| Formula | Space group | Case | Theory | S (600 K, doping 1e+18 cm⁻³) [uV/K] | S (600 K, doping 1e+19 cm⁻³) [uV/K] | S (600 K, doping 1e+20 cm⁻³) [uV/K] | S (600 K, doping 1e+21 cm⁻³) [uV/K] |
|---|---|---|---|---|---|---|---|
| MgCdSn2P4 | I-4 | holes | HSE06 with spin–orbit coupling | 639 | 442 | 254 | 98 |
| Sr4SnS5 | I4 | holes | HSE06 with spin–orbit coupling | 671 | 473 | 273 | 61 |